Computed values

Task: estimate the r2SCAN+rVV10 on rescaled rev-vdW-DF2 geometries result for bulkward diffusion of C at ε-TaN(10-11) (N termination) (1.2 C atoms/nm², from its most stable site up to 2.15 Å deep to that 2.15 to 4.3 Å deep) (remark: not checked against measurements; a host atom moved far off its site; metastable, as a structure with a displaced host atom lies lower; the saddle leads to a state with a displaced host atom; not the effective barrier, as the route passes a lower minimum that would trap the atom).
Answer: energy of the saddle point relative to the starting site, without zero-point energy 3.07 eV